Simulation summary

According to transition-state theory on rev-vdW-DF2//r2SCAN+rVV10, the etch step (*Si)GeHCl2 + H2O(g) → *SiH + GeHCl2(OH)(g) (H2O breaking the last Ge-Si back bond) on H/Si(111) at a coverage of one H on every top-layer Si atom (supercell cross-section 1.15 nm²) (remark: r2SCAN+rVV10 missed its lab check on barriers) has a log10 of the rate of passage through the TS in s⁻¹ per free site from the gas-phase reactant at 1 Torr and 25 °C of -26.4, a log10 of the rate of passage through the TS in s⁻¹ per free site from the gas-phase reactant at 1 Torr and 250 °C of -14.1, a log10 of the rate of passage through the TS in s⁻¹ per free site from the gas-phase reactant at 1 Torr and 600 °C of -7.5, a log10 of the elementary-step rate constant in s⁻¹ from the adsorbed state at T = 25 °C of -21.0 and a log10 of the elementary-step rate constant in s⁻¹ from the adsorbed state at T = 250 °C of -7.5.